[r2SCAN+U] ErCuO2 in R-3m (remark: 4f levels left out): theoretical energy band gap = 3.16 eV